Computed values

1. MgAl (P4/mmm): PBE+D4 computed band gap 0.00 eV; vs observed: MgAl (phase not stated): band gap 0 eV (metallic, no gap)
2. BiSb (P4/mmm), started as P4/mmm: DFT-r2SCAN density of states within about 0.2 eV of the Fermi level 0.552 states/eV per atom